First-principles data

Calculations on La on Hf's site next to interstitial Cu in monoclinic HfO2 in P21/c (in its lowest form at each charge) with DFT-r2SCAN (remark: not checked against measurements) yield a lowest principal value of the elastic dipole (positive if it expands the crystal) (charge +2, Fermi level at the valence band top) of 24.5 eV, a middle principal value of the elastic dipole (positive if it expands the crystal) (charge +2, Fermi level at the valence band top) of 29.9 eV and a highest principal value of the elastic dipole (positive if it expands the crystal) (charge +2, Fermi level at the valence band top) of 32.7 eV.